Simulation summary

We ran HSE06 on r²SCAN+rVV10 geometries on Hf0.5Zr0.5O2:Sr (Pca2₁, 3.12% cation-site substitution, 1.56% of O sites vacant for charge balance) ((111) film, ε_xx = ε_yy = -2%, single SQS cell (Zr16Hf15SrO63)) (remark: not checked against measurements) and found that its calculated band gap (counting any defect levels) is 5.21 eV. We ran ωB97M-V//PBE0-D3(BJ) on the gas-phase reaction Ir(iPr-amd)(C2H4)2 → Ir(C2H4)2 + iPr-amd (iPr-amd: N,N'-diisopropylacetamidinato) (remark: not checked against measurements; unsure, as CCSD(T) disagrees) and found that its bond dissociation enthalpy at 298 K is 326.5 kJ/mol, its Gibbs energy of reaction at 298 K and 1 bar is 261 kJ/mol, its Gibbs energy of reaction at 500 K and 1 bar is 215 kJ/mol and its Gibbs energy of reaction at 700 K and 1 bar is 170 kJ/mol. We ran rev-vdW-DF2 on a 1,3-cyclohexadiene overlayer on rhodium(111) (1.57 nm² cell, chd: 1,3-cyclohexadiene) and found that its work function (0.6 per nm²) is 4.75 eV, its mean Bader charge per adsorbate (0.6 per nm²) is -0.08 e, its work function (1.3 per nm²) is 4.29 eV, its mean Bader charge per adsorbate (1.3 per nm²) is -0.14 e, its work function (1.9 per nm²) is 3.98 eV and its mean Bader charge per adsorbate (1.9 per nm²) is -0.20 e. We ran ωB97M-V//ωB97X-D3(BJ) on the gas-phase dissociation MoO2Cl2(SMe2)⁻ → MoOCl2(SMe2) + O⁻ (remark: not checked against measurements; a ground state's spin is unsure) and found that its dissociation energy at 0 K is 6.16 eV. When the Al-vacancy pair (Al_Zn–V_In) in ZnGaInO4 [P2/m, monoclinic] (Ga and Zn ordered in rows, charge -1, spin 1/2, on the In site with 6 O at a mean 2.19 Å, about Cs symmetry, nucleus: In with 6 O at 2.15 to 2.22 Å, 3.83 Å from the atom with the most spin) is calculated with HSE06 (remark: the isotropic part lacks core polarization), the principal ¹¹⁵In hyperfine value (smallest in size) is -1.45 MHz, the principal ¹¹⁵In hyperfine value (middle in size) is -2.57 MHz and the principal ¹¹⁵In hyperfine value (largest in size) is -2.65 MHz. We ran ωB97M-V//ωB97X-D3(BJ) on gaseous SnF3(CO) (name: carbonyltrifluorotin) (remark: not checked against measurements) and found that its adiabatic ionization energy is 8.86 eV. When the aqueous cleavage of the Si-N bond of Si(NH2)3-N(CH3)SiH3 (a cluster model of SiCN) by water (helped by H3PO4) (3 further explicit waters, etchant at 1 mol/L, associative path) is calculated with r²SCAN-D4/SMD//B3LYP-D4 (remark: this method missed its lab check; the change with temperature is unreliable; probably overstates the barrier, as another protonated group would leave first; rough, as its top isn't a saddle; B3LYP-D4 and ωB97M-V disagree, so the saddle may be misplaced; ωB97M-V's Si-N barriers are far below those from measured etch rates), the log10 of the Eyring rate per bond in s⁻¹ (80 °C, 1 mol/L of etchant) is 2.4 and the log10 of the Eyring rate per bond in s⁻¹ (160 °C, 1 mol/L of etchant) is 4.3. When Cu on Al's site in alpha-Al2O3 [R-3c] (charge 0, spin 1, about C3 symmetry, nucleus: O with 4 Al at 1.86 to 1.97 Å, 4.66 Å from the atom with the most spin, mean of 3 alike) is calculated with HSE06, the principal ¹⁷O hyperfine value (smallest in size) is -0.24 MHz, the principal ¹⁷O hyperfine value (middle in size) is -0.26 MHz, the principal ¹⁷O hyperfine value (largest in size) is -2.63 MHz and the core-polarization part of the isotropic ¹⁷O hyperfine coupling is 0.57 MHz. When the ligand transfer O* + NbF5 → O-NbF4* + F*, which hands F to a top Mg atom (originally bonded to 5 O) on clean (100) surface of MgO (1.41 nm² supercell) is calculated with rev-vdW-DF2//r²SCAN+rVV10 (remark: not checked against measurements; a higher saddle may lie on the way; a lower path may exist; the saddle may be that of another motion), the activation barrier (from the adsorbed state) is 2.51 eV, the transition-state energy (relative to the separated reactants) is -0.17 eV and the reverse barrier is 0.09 eV. When the initial uptake of HfCl4 with no inhibitor on bare Cu(111) versus α-cristobalite SiO2(101) with 4.9 Cl per nm² (precursor at 10 Pa) is calculated with transition-state theory on r²SCAN+rVV10 (no better than guessing on published processes) (remark: this method missed its lab check on sticking probabilities; first steps on ideal surfaces, not a film's selectivity; the limits are for a further step that takes 1 s or no time; this approach missed its lab check on selectivity), the lower limit of log10 of the uptake rate on Cu(111) over that on chlorinated cristobalite (150 °C) is 27.6, the lower limit of log10 of the uptake rate on Cu(111) over that on chlorinated cristobalite (250 °C) is 20.2, the lower limit of log10 of the uptake rate on Cu(111) over that on chlorinated cristobalite (350 °C) is 15.2, the upper limit of log10 of the uptake rate on Cu(111) over that on chlorinated cristobalite (150 °C) is 36.5, the upper limit of log10 of the uptake rate on Cu(111) over that on chlorinated cristobalite (250 °C) is 32.8 and the upper limit of log10 of the uptake rate on Cu(111) over that on chlorinated cristobalite (350 °C) is 30.2. We ran scalar-relativistic r²SCAN on an isolated pair of neutral Co and Ge atoms (lowest electronic state found, positive if the Ge end is positive) and found that its dipole moment (0.6 Å apart) is 1.47 D, its dipole moment (0.7 Å apart) is 0.11 D, its dipole moment (0.8 Å apart) is 0.32 D, its dipole moment (0.9 Å apart) is 0.07 D, its dipole moment (1 Å apart) is -1.05 D and its dipole moment (1.1 Å apart) is 1.50 D. We ran HSE06-D3//r²SCAN+rVV10 on adsorbed PH3 on a fluorinated monoclinic HfO2 (-111) surface carrying 18.3 F atoms per nm² (not dissociated, surface concentration 0.76E14 cm-2) (remark: not checked against measurements; the surface is metastable, as it has a lower form; a bond of the surface opens) and found that its adsorption energy (negative if bound) is -0.80 eV. When a self-supporting film (orientation (111), thickness 3.06 nm) of TiN [Fm-3m, cubic] (25 atomic planes, both outermost planes Ti, [10-1] transport at 300 K) is calculated with r2SCAN (remark: not checked against measurements; magnetic here, unlike the bulk, perhaps spuriously), the ballistic conductance per width is 27.7 G₀/nm, the ballistic conductance per cross-sectional area is 0.702 ×10¹⁵ S/m², the ratio to the bulk's ballistic conductance per area is 0.559, the ratio to the bulk's conductivity (at the same constant relaxation time) is 0.352 and the share of the ballistic conductance in the majority spin channel is 49 %. We ran r2SCAN on Ti [P63/mmc] (in tension along [10-10], other stresses relaxed) (remark: in r2SCAN the structure is unstable, or nearly so, even before it's strained; run without spin, though a magnetic state lies lower at the highest stress) and found that its distance between the Ti-Ti neighbours that the load stretches most (at 12.5% tensile strain) is 3.197 Å, its distance between the Ti-Ti neighbours that the load stretches most (at 15% tensile strain) is 3.254 Å, its distance between the Ti-Ti neighbours that the load stretches most (at 17.5% tensile strain) is 3.312 Å, its distance between the Ti-Ti neighbours that the load stretches most (at 20% tensile strain) is 3.370 Å, its distance between the Ti-Ti neighbours that the load stretches most (at 22.5% tensile strain) is 3.428 Å and its distance between the Ti-Ti neighbours that the load stretches most (at 25% tensile strain) is 3.486 Å. When the reaction Mo(cht)(CO)3 → Mo(cht)(CO)2* + CO (Mo(cht)(CO)3 = tricarbonyl(cycloheptatriene)molybdenum) at a full inhibitor layer of (dimethylamino)trimethylsilane (bound by SiMe3(NMe2) + H* → SiC3H9* + C2H7N; 2.8 per nm²), less one molecule per cell, on non-crystalline SiO2 with 4.1 surface OH groups per square nanometer (1.45 nm² surface unit cell, gas-phase pressure of 10 Pa) is calculated with transition-state theory on rev-vdW-DF2//r²SCAN+rVV10 (remark: not checked against measurements; from a constrained structure, not a true saddle; one patch of a glass that a learned potential made; the slab has a lower form; with estimated vibrations), the log10 of the net rate per site in s⁻¹, ignoring competing reactions (150 °C) is -18.6, the log10 of the net rate per site in s⁻¹, ignoring competing reactions (250 °C) is -15.3 and the log10 of the net rate per site in s⁻¹, ignoring competing reactions (350 °C) is -13.0. We ran r²SCAN + Boltzmann transport with a constant mean free path on CsCu4Se3 [P4/mmm] (r2SCAN structure) (remark: this method missed its lab check; so anisotropic that a polycrystal's value can lie far from the mean) and found that its apparent carrier density from the size of the mean Hall coefficient at 295 K is 0.618 ×10²² cm⁻³ and its Hall mobility at 295 K per nm of mean free path is 3.05 cm²/(V s).